GLLB-SC gives Mo2Se3Te [P-3m1] a m_h* (harmonic average over directions) of 1.046 m₀.
PBEsol predicts that a nanosheet of hafnium diselenide has a m_h* (harmonic average over directions) of 0.164 m₀.
optB88-vdW gives hafnon (hafnium silicate) (uniaxial strain ∥ [100]: +1.2%) a m_h* (harmonic average over directions) of 2.259 m₀.
PBE predicts that a sheet of CdF2 (+2% biaxial strain in its plane) (remark: doubtful) has a m_h* (harmonic average over directions) of 2.979 m₀.
PBE gives gallium dichloride [Pnna, orthorhombic] (+1.5% isotropic strain within the (001) plane) (remark: doubtful) a m_h* (harmonic average over directions) of 2.113 m₀.
GLLB-SC gives a nanosheet of BiSbGa₂Te₆ (biaxial in-plane strain ε = +3%) a m_h* (harmonic average over directions) of 0.547 m₀.
GLLB-SC predicts that a nanosheet of Sc₂SeTe₂ has a m_h* (harmonic average over directions) of 0.232 m₀.
PBE gives the lithium tantalum niobium oxide Li₂TaNbO₆ [R3, rhombohedral] (+2% isotropic strain within the (0001) plane) (remark: doubtful) a m_h* (harmonic average over directions) of 2.027 m₀.
TPSS predicts that the tin zinc sulfide Sn₃ZnS₄ [P3m1, trigonal] has a m_h* (harmonic average over directions) of 0.473 m₀.
LDA predicts that 2H-SiC [P63mc] (+1.5% biaxial strain in the (0001) plane) has a m_h* (harmonic average over directions) of 0.621 m₀, an E(ε) − E(0) of 8.647 meV atom⁻¹ and a mean biaxial stress (tension positive) of 8.770 GPa. In the lab, unstrained SiC (6H, P63mc) shows a hole mass of 1 m_e.
PBE+D3(BJ) gives LaNaOS [P4/nmm, tetragonal] a m_h* (harmonic average over directions) of 0.730 m₀.
LDA gives the scandium aluminum oxide ScAl₃O₆ [R3, rhombohedral] (remark: doubtful) a m_h* (harmonic average over directions) of 1.047 m₀.
r2SCAN predicts that double perovskite Cs₂NaBiI₆ (-1.5% isotropic strain within the (111) plane) (remark: doubtful) has a m_h* (harmonic average over directions) of 0.977 m₀.
PBEsol gives alpha-germanium telluride (-0.8% isotropic strain within the (11-20) plane) (remark: doubtful: the gap is so narrow that the bands may be inverted) a m_h* (harmonic average over directions) of 0.123 m₀. As measured, GeTe (R3m) has a hole mass of 0.3 m_e (2e+20 carriers per cm³, density-of-states).
PBEsol predicts that the lead zirconium tin oxide Pb₂ZrSnO₆ [Amm2, orthorhombic] (-0.75% isotropic strain within the (100) plane) has a m_h* (harmonic average over directions) of 0.604 m₀, an E(ε) − E(0) of 1.607 meV atom⁻¹ and a mean biaxial stress (tension positive) of -2.240 GPa.
LDA predicts that the barium silicide Ba₃Si₂ [P4₃2₁2, tetragonal] has a m_h* (harmonic average over directions) of 2.431 m₀.
PBE gives GaAlN2 [Cm] (-2% biaxial strain in the (001) plane) a m_h* (harmonic average over directions) of 0.601 m₀, an E(ε) − E(0) of 10.55 meV atom⁻¹ and a mean biaxial stress (tension positive) of -7.624 GPa.
revTPSS gives defect chalcopyrite cadmium gallium selenide (-1% isotropic strain within the (001) plane) a m_h* (harmonic average over directions) of 0.317 m₀.
PBE gives Al₄P₃N [P-43m, cubic] a m_h* (harmonic average over directions) of 0.412 m₀, an isotropic shear modulus μ (Hill approximation) of 56.42 GPa, a VRH Young's modulus of 142.2 GPa, an elastic stiffness coefficient c11 of 151.2 GPa and an elastic stiffness coefficient c12 of 72.90 GPa.
r²SCAN+rVV10 predicts that the indium aluminum oxide InAlO₃ [P6₃/mmc, hexagonal] has a m_h* (harmonic average over directions) of 1.457 m₀.
PBEsol+U gives the nickel bismuth hafnium oxide NiBi₂HfO₆ [R3, rhombohedral] a m_h* (harmonic average over directions) of 1.206 m₀ and a highest spin magnetic moment among all atomic sites of 1.739 μ_B.
PBE predicts that LaSi2TaO8 [I-4m2] (remark: doubtful) has a m_h* (harmonic average over directions) of 1.413 m₀.
PBE predicts that Cd7S3Se2Te2 [Imm2] (+0.5% biaxial strain in the (010) plane) has a m_h* (harmonic average over directions) of 0.155 m₀, an E(ε) − E(0) of 0.204 meV atom⁻¹ and a mean biaxial stress (tension positive) of 0.357 GPa.
PBEsol gives Ga₂Al₂As₃Sb [Pm, monoclinic] (remark: doubtful) a m_h* (harmonic average over directions) of 0.301 m₀.